{"compound": "AlAsO₄", "space_group": "P-42₁m", "method": "r2SCAN meta-GGA", "rigidity modulus [GPa]": 156, "Young's modulus E [GPa]": 383}
{"compound": "CsAsS₂", "space_group": "C2/m", "method": "r2SCAN+rVV10", "bulk modulus B [GPa]": 17}
{"compound": "Ge₅O₂₅As₆", "space_group": "R-3", "method": "r2SCAN+rVV10", "energy of the next band above the CBM at the same k-point, relative to the CBM [eV]": 1.84, "closest approach in energy of the top valence band to the next lower band around the VBM [eV]": 0.00, "smallest principal effective mass of holes [m_0]": 3.76, "hole effective mass in the heaviest direction [m_0]": 9.86, "energy separation between the VBM and the opposite-spin valence band edge [eV]": 0.00, "energy separation to the next band at the valence band maximum [eV]": 0.00}
{"compound": "Sn₂CsBr₅(102) surface", "space_group": "I4/mcm", "method": "r2SCAN+rVV10", "surface energy σ [J m-2]": 0.2}
{"compound": "W₃MnRb₈O₁₆", "space_group": "Pm", "method": "r2SCAN+U", "formation energy per atom [eV per atom]": -2.1}
{"compound": "NiCu2Ga5", "space_group": "R-3m", "method": "r2SCAN meta-GGA", "formation energy per atom [eV per atom]": -0.2}
{"compound": "Cd₃Na₁₄Sb₄O₂₀(100) surface", "space_group": "P-1", "method": "r2SCAN meta-GGA", "remark": "may be polar", "surface energy σ [J m-2]": 0.8}
{"compound": "Co₈Hf₆Sc₃", "space_group": "I4/mmm", "method": "r2SCAN meta-GGA", "site magnetic moment (max.) [Bohr magnetons]": 1.40, "volume magnetization μ_0M [T]": 0.27, "abs((N_↑ − N_↓)/(N_↑ + N_↓)) at E_F [%]": 21, "energy of the lowest non-ferromagnetic order relative to the ferromagnetic state [meV per magnetic atom]": 7}
{"compound": "Li8HfO6", "space_group": "R-3", "method": "r2SCAN meta-GGA", "rigidity modulus [GPa]": 74, "Young's modulus E [GPa]": 180}
{"compound": "YHgIO6", "space_group": "P312", "method": "r2SCAN+rVV10", "cell volume per atom [A^3/atom]": 14}
{"compound": "Sc4SiTe3", "space_group": "P2/c", "method": "r2SCAN meta-GGA", "rigidity modulus [GPa]": 41, "Young's modulus E [GPa]": 101}
{"compound": "Ni₄CoY", "space_group": "Cmmm", "system": "H in an interstitial position (Hᵢ)", "method": "r2SCAN meta-GGA", "binding energy of a single interstitial H atom [eV]": 0.09, "relaxation volume Ω_rel of an interstitial hydrogen atom [Å3]": 3.3, "change in total magnetization of the cell upon insertion of one H atom [Bohr magnetons]": -0.19, "decrease in total magnetic moment on adding one H atom [Bohr magnetons]": 0.19}
{"compound": "CdW₂", "space_group": "Cmme", "method": "r2SCAN meta-GGA", "net magnetization [μ_B/atom]": 0.0}
{"compound": "CdTe", "system": "elements: metals", "method": "r2SCAN meta-GGA", "minimum site-exchange energy of two unlike atoms [eV]": 4.89}
{"compound": "AlCd₂LiTe₄(110) surface", "space_group": "I-42m", "method": "r2SCAN+rVV10", "remark": "about 0.4 eV less on a face of like energy", "depth of the valence band maximum below the vacuum level in semilocal DFT [eV]": 5.78, "electron affinity (semilocal DFT) [eV]": 3.53}
{"compound": "In₁₃Ni₆Li", "space_group": "I-4m2", "method": "r2SCAN meta-GGA", "bulk modulus B [GPa]": 83}
{"compound": "KWO3", "space_group": "Pm-3m", "system": "(210) surface", "method": "r2SCAN meta-GGA", "work function Φ [eV]": 2.8}
{"compound": "MoW₂GeSi₅", "space_group": "Fmm2", "method": "r2SCAN meta-GGA", "net magnetization [μ_B/atom]": 0.0}
{"compound": "ZnBaSbF", "space_group": "P4/nmm", "method": "r2SCAN+rVV10", "computed E_gap [eV]": 0.0}
{"compound": "In₂Zn₃Au₁₀Hf₅(101) surface", "space_group": "I4/mmm", "method": "r2SCAN meta-GGA", "surface energy σ [J m-2]": 1.3}
{"compound": "La2O3", "space_group": "R-3m", "method": "HSE06 hybrid DFT", "computed minimum direct energy gap [eV]": 5.22, "observed": "La2O3 (C-form, Ia-3): optical gap = 5.6 eV (film, onset of strong absorption, UV absorption edge)"}
{"compound": "AlScZnO₄", "space_group": "P2/m", "method": "HSE06 with spin-orbit coupling where it matters, over all directions", "effective mass of electrons [m_0]": 0.43}
{"compound": "ZrSr₃Si₂O₉", "space_group": "P-3m1", "method": "r2SCAN meta-GGA", "bulk modulus B [GPa]": 197}
{"compound": "Ta₂TiO₇", "space_group": "P-1", "method": "HSE06 hybrid DFT", "formation energy per atom [eV per atom]": -3.0}